{"compound": "V8Al4CN3", "space_group": "P-3m1", "method": "DFT (r2SCAN)", "3d orbital population per V atom (occupied states)": 3.8, "DOS-weighted average of E − EF over occupied V 3d states [eV]": -2.57, "3p orbital population per Al atom (occupied states)": 2.3, "DOS-weighted average of E − EF over occupied Al 3p states [eV]": -3.64, "2p orbital population per C atom (occupied states)": 3.2, "DOS-weighted average of E − EF over occupied C 2p states [eV]": -4.68}
{"compound": "Cs2CuP", "space_group": "Cmcm", "method": "r2SCAN+rVV10 shifted to the HSE06 gap", "static index of refraction (electronic only)": 2.52, "high-frequency relative permittivity": 6.33, "refractive index at 589 nm": 3.09, "Δn(λ → ∞)": 0.276, "optical anisotropy Δn (589 nm)": 0.839, "threshold energy for direct absorption of 1 per micrometer [eV]": 1.84}